Computed values

RbLi2SbBr6 (R-3), +0.8% biaxial strain in the (0001) plane
functional: r²SCAN
lowest optical phonon at the zone centre (negative if imaginary): 39.77 cm⁻¹

titanium orthosilicate (F-43m, No. 216), -1.5% (001) biaxial strain
functional: r²SCAN
calculated band gap: 4.56 eV

In4SbN3 (P-43m, No. 215)
functional: PET-OMAD-S (machine-learned potential)
volume: 19.4 Å³ per atom

CaTaIr (P4/nmm), on the lattice of CaHfIr
functional: r²SCAN
density of states within about 0.2 eV of the Fermi level: 0.614 states/eV per atom
Drude plasma energy (mean over directions): 3.862 eV
Drude plasma energy (in the basal plane): 4.539 eV
Drude plasma energy (along c): 1.884 eV
resistivity times mean free path, ρλ (mean over directions): 16.63 10⁻¹⁶ Ω m²
resistivity times mean free path, ρλ (in the basal plane): 12.01 10⁻¹⁶ Ω m²